Simulation summary

wittichenite (BiCu3S3) by r2SCAN → ⟨ħω_LO⟩ 21 meV
SrBi2Nb2O9 [Cmc21] by r2SCAN → ⟨ħω_LO⟩ 62 meV
Ca2Ge [No. 62] by r2SCAN → ⟨ħω_LO⟩ 23 meV
double perovskite MgNd2O6Ti by r2SCAN → ⟨ħω_LO⟩ 74 meV